formula & symmetry & theory & wire-grid PER at 248 nm [dB] & transmission of the wire grid at 248 nm [%] \\
\hline
Sc2HfSe4 & C2/m & Meep, on r2SCAN & 43.2 & 43 \\
ordered CdTe$_{0.75}$S$_{0.25}$ & Pmn2$_1$ & Meep, on r2SCAN+rVV10 with the gap of HSE06 & 39.6 & 43 \\